Simulation summary

We ran r²SCAN+rVV10 on an MFM capacitor at 0 V (ferroelectric: tetragonal P4mm BaTiO3 (001), both electrodes: Pt (001)) (17 cation planes thick, ending in TiO2, fcc Pt strained to fit the film, abrupt single-domain model, with Sn in place of all the outermost cations at its top interface, polarized toward the top interface, reached by spontaneous reversal from the opposite polarity, at the interface that the polarization points toward) (remark: not checked against measurements) and found that its interfacial Sn–Pt contact density (Sn in the film, Pt in the electrode) is 25.4 per nm², its smallest interatomic separation between film-side Sn and electrode-side Pt is 2.94 angstrom and its mean contact distance d(Sn_film–Pt_electrode) is 2.94 angstrom.